Computed values

Task: estimate the r²SCAN result for Sn2CaRa3O6 [P-3m1].
Answer: heat of formation -2.46 eV atom⁻¹

Q: What does r²SCAN give for Au12PdMg3 [P4/mmm]?
A: The heat of formation is -0.32 eV atom⁻¹.